Calculated properties

r2SCAN+rVV10 predicts that the reaction O-GaMe2* + NH2 → O-GaMe(CH2)* + NH3 (hydrogen abstraction by a radical; following O-H* + GaMe3 → O-GaMe2* + CH4; the grafted Ga is bonded to one O and one OH of the surface) on α-cristobalite SiO2(101) slab with 4.9 single Si–OH groups per square nanometer of surface (1.63 nm² surface cell) has a zero-point energy correction to the activation barrier from the adsorbed state of -0.10 eV, a ΔZPE (separated reactants → transition state) of -0.01 eV and a change in zero-point energy from isolated reactants to isolated products of 0.06 eV.
r2SCAN+rVV10 predicts that the reaction Si2H6(g) → Si2H5* + H* (dissociative adsorption; Si2H5 goes to the Sb atom and H to the Si atom) at the two atoms of one dimer (bare Si and bare Sb) on unpassivated, adsorbate-free Si(001) surface, 2×1 (surface cell area 2.36 nm²) (remark: the saddle covers only part of the step) has a zero-point energy correction to the activation energy from the adsorbed state of -0.06 eV and a ZPE(TS) − ZPE(separated reactants) of -0.04 eV.
r2SCAN+rVV10 predicts that the reaction SiH3CH3(g) → SiH2CH3* + H* (dissociative adsorption) at the two atoms of the upper terrace's last dimer (bare Si and bare Si) on otherwise H-passivated Si(001)-2×1 surface with rebonded SB steps (surface cell area 4.73 nm²) has a zero-point energy correction to the activation energy from the adsorbed state of -0.01 eV, a ZPE(TS) − ZPE(separated reactants) of 0.01 eV, a zero-point vibrational energy (ZPVE) correction to the adsorption energy of the reactant before it reacts of 0.02 eV and a change in the product's energy relative to the separated reactants on including ZPE of 0.04 eV.
r2SCAN+rVV10 gives the reaction O-H* + Hf(NEtMe)4 → O-Hf(NEtMe)3* + HNEtMe (first ligand exchange) on hydroxylated monoclinic ZrO2(-111), with 2.3 terminal OH, 2.3 bridging OH and 2.3 H2O per nm² (surface cell area 1.33 nm²) (remark: the saddle covers only a later part of the step) a zero-point-energy correction to the energy barrier from the initial state of the path of -0.01 eV and a ZPE(TS) − ZPE(separated reactants) of 0.02 eV.
r2SCAN+rVV10 predicts that the etch step (*C)3SiH + H2O(g) + H2O(g) → (*C)3Si(OH) + H2(g) + H2O(g) (H2O replacing H, with a second H2O as the proton's relay) on SiC (4H polytype, (0001) surface, each top Si singly H-terminated) (0.98 nm² supercell) (remark: on the hexagonally stacked one of this polytype's two terraces) has a ZPE correction to the activation energy from the adsorbed state of -0.04 eV, a ΔZPE (separated reactants → TS) of 0.06 eV, a zero-point energy correction to the co-adsorption energy of the two reactant molecules of 0.11 eV and a zero-point contribution to ΔE_rxn from separated reactants to separated products of -0.15 eV.
r2SCAN+rVV10 gives the reaction Cl* + H* → HCl(g) (recombinative desorption) at two bonded surface atoms (Ge-Cl and Ge-H) on otherwise H-covered Si(110) (1.25 nm² cell) a ZPE correction to Ea of -0.09 eV and a zero-point energy correction to the reaction energy to the separated products of -0.07 eV.
r2SCAN+rVV10 predicts that the reaction N-H* + TiCl4 → N-TiCl3* + HCl (first ligand exchange) on AlN(10-10) with full NH2 coverage of the surface Al sites and full H coverage of the surface N sites (one per site) (surface cell area 0.93 nm²) (remark: other bonds change too) has a zero-point energy correction to the activation energy from the adsorbed state of -0.10 eV, a ZPE(TS) − ZPE(separated reactants) of -0.06 eV and a zero-point vibrational energy (ZPVE) correction to the reaction energy between separated reactants and separated products of -0.10 eV.
r2SCAN+rVV10 predicts that the etch step *Cu + *I → CuI(g) (the Cu is an adatom, and takes I from the terrace) on Cu(100) with 1.0 I/nm² on the terrace (surface unit cell of 1.01 nm²) has a ZPVE correction to the reaction barrier of 0.00 eV and a zero-point correction to the reaction energy to the separated products of -0.03 eV.
r2SCAN+rVV10 gives the reaction Si2H5* → SiH* + SiH4(g) (elimination from an adsorbed fragment; the group's SiH3 leaves with one of its own H atoms) at two bonded surface atoms (Ge-Si2H5 and Ge-H) on Ge(110) surface with all other surface sites capped by H (surface cell area 1.36 nm²) a ZPE correction to Ea of -0.04 eV and a zero-point energy correction to the reaction energy to the separated products of -0.07 eV.
r2SCAN+rVV10 gives the reaction PH3(g) → PH2* + H* (dissociative adsorption) at the two atoms of one dimer (bare Si and bare Si) on clean Si(001)-2×1 with a single Sn atom immediately beneath the site (surface cell area 2.36 nm²) (remark: the adsorbed state is at another site) a zero-point energy correction to the activation energy from the adsorbed state of -0.09 eV and a zero-point vibrational energy (ZPVE) correction to the adsorption energy of the reactant before it reacts of 0.09 eV.
r2SCAN+rVV10 gives the reaction O-H* + WF6 → O-WF5* + HF (first ligand exchange) on OH-covered wurtzite ZnO(0001) with 5.6 bridging OH groups per nm² (surface cell area 1.08 nm²) (remark: a more strongly bound state lies off this path; other bonds change too; the polar slab has an unscreened field) a zero-point energy correction to the activation energy from the adsorbed state of -0.08 eV and a zero-point vibrational energy (ZPVE) correction to the adsorption energy of the reactant before it reacts of 0.09 eV.
r2SCAN+rVV10 gives the reaction MoF6 → MoF5* + F* (dissociative adsorption) on bare (0001) surface of α-Al2O3 (surface cell area 1.37 nm²) (remark: the path was followed in a higher electronic state; the saddle covers only part of the step; the saddle may be that of another motion; the surface has already gained unpaired spins) a zero-point energy correction to the activation energy from the adsorbed state of 0.03 eV.
r2SCAN+rVV10 gives the reaction N-H* + N-SiCl3* → (N)2SiCl2* + HCl (later ligand exchange; following N-H* + SiCl4 → N-SiCl3* + HCl; the grafted Si is bonded to one NH of the surface) on β-Si3N4(0001) bearing 6.0 NH2 groups and 6.0 NH groups per nm² (surface cell area 1.50 nm²) a ZPE correction to Ea of -0.09 eV and a zero-point energy correction to the reaction energy to the separated products of -0.15 eV.
r2SCAN+rVV10 predicts that the reaction H2(g) + Cl* → H* + HCl(g) (exchange with a surface group; the molecule's H atom bonds to the surface group's Cl atom, and the rest of the molecule stays on the surface) at a surface Ga atom on otherwise clean GaN(11-20) surface (H on an adjacent N, 1.14 nm² surface cell) (remark: the saddle covers only part of the step) has a zero-point energy correction to the activation energy from the adsorbed state of -0.06 eV and a ZPE(TS) − ZPE(separated reactants) of 0.04 eV.